DFT results

formula; space group; system; method; remark; result
(10-14) Sr₆PbGeO₂ surface; No. 155; -; DFT-r2SCAN; on (10−14), N next to Sr, H to O; energy of dissociatively adsorbed NH₃ with adjacent fragments, using the r²SCAN functional -0.98 eV
LiUO₃Cl; No. 74; -; r2SCAN+D4; -; average volume per atom 18 Å3/atom
HfZrO₄; No. 12; -; DFT-r2SCAN; -; "mass per unit volume 6.29 g/cm^3; energy relative to competing phases 86 meV/atom; E_coh 7.59 eV atom⁻¹"
LiFeAl₄O₈; No. 216; neutral point defect V_O, O-rich; r2SCAN+U; -; E_form 4.8 eV
Sm(HSeO₃)(SeO₃)·2H₂O; No. 19; -; DFT-HSE06; 4f levels left out; "calculated direct band gap 6.04 eV; calculated E_g (with SOC) 5.98 eV"
Zr₃InC₂Sb; No. 160; -; DFT-PBEsol; -; net spin moment 0.0 μ_B/atom
GaVI₂Cl; No. 63; -; DFT-HSE06; -; calculated energy gap 2.7 eV
In₂SeS₂; No. 160; -; DFT-r2SCAN; -; bulk modulus B_0 27 GPa